## NbW2MoC4 (Cmm2)
PET-OMat-S (machine-learned potential) results
bulk modulus B0: 340 GPa